Simulation summary

vdW-DF3-opt1 run on ZnCdMg2SeS3 (space group Cm, no. 8) finished: energy of mixing from Mg2CdZnSe4 and Mg2CdZnS4 in the Cm structure = 2.718 meV/atom